First-principles data

| Formula | Space group | System | Functional | Hole effective mass (harmonic mean over directions) [m0] |
|---|---|---|---|---|
| MgTe3Zn2 | No. 115 | +4.5% shear deformation between [100] and [001] | PBE | 0.288 |
| Al3AsP2 | No. 44 | - | r2SCAN+D3(BJ) | 0.368 |